When a Bi-on-Sn substitution in Sn3La5O (P63/mcm, hexagonal) (site fraction 1/12) is calculated with DFT-PBEsol, the ΔE_sub is -0.45 eV.

When Mn substituting for Fe (10-fold site) in Fe6B2Si (Immm) (1 in 24) is calculated with DFT-PBEsol (remark: doubtful: the cells may be in different spin or electronic states, so their differences needn't come from the stated change), the ΔE_sub is -0.02 eV.

We ran DFT (LDA) on an O-on-N substitution in Zr4PN2 (Cmcm, orthorhombic) (site fraction 1/8) (remark: doubtful: it includes the strain energy of another functional's geometry) and found that its ΔE_sub is -1.54 eV.

We ran DFT-PBEsol on a Nb-on-Mo substitution in MoP2 (Cmc21, orthorhombic) (site fraction 1/12) and found that its ΔE_sub is -0.26 eV.

When a N-on-S substitution (site 5 of 7) in ordered W0.6Mo0.4S1.4Se0.6 (Cm, monoclinic) (site fraction 1/14) is calculated with r2SCAN+D3(BJ)-ATM (remark: doubtful), the ΔE_sub is 1.67 eV.

We ran DFT-r2SCAN on a Cu-on-Mg substitution in In6ZrMg (P4/mmm, tetragonal) (site fraction 1/4) and found that its ΔE_sub is 0.78 eV.

When Na substituting for W in WAl5 (P6322) (1 in 8) is calculated with DFT-HSE06, the ΔE_sub is 3.42 eV.

We ran SevenNet-0 (machine-learned potential) on a Li-on-Cu substitution in Al3Cu2Ba (P6/mmm, hexagonal) (site fraction 1/12) and found that its ΔE_sub is 0.07 eV.

When an Al-on-Mn substitution in MnMg3O4 (Cmmm, orthorhombic) (site fraction 1/8) is calculated with DFT-HSE06 (remark: doubtful: it includes the strain energy of another functional's geometry), the ΔE_sub is 0.92 eV.

We ran DFT-r2SCAN on a Ni-on-Si substitution in Mg2SiO4 (P-3m1, trigonal) (site fraction 1/6) and found that its ΔE_sub is 8.54 eV.

We ran DFT-PBEsol on an As-on-Al substitution in L12 AlNi3 (site fraction 1/8) and found that its ΔE_sub is 0.71 eV.

We ran DFT-PBEsol on an Ag-on-Pt substitution (next to 4 Co and 8 Fe) in Pt3CoFe4 (C2/m, monoclinic) (site fraction 1/12) and found that its ΔE_sub is 1.42 eV.